First-principles data

CsK2TlF4 [Cm] was studied in DFT-r2SCAN, where its mean electron mass equals 0.89 electron masses.
Within HISS+SOC, LaSrF5 [C2/c, no. 15] is found to have a mean electron mass of 0.76 electron masses.
ordered Cs0.5Rb1.5Te [P-4m2, no. 115] was studied in DFT (LDA), where its mean electron mass equals 0.31 electron masses.
TiSiC2 [P3m1, no. 156] was studied in DFT-r2SCAN (remark: doubtful), where its mean electron mass equals 0.30 electron masses.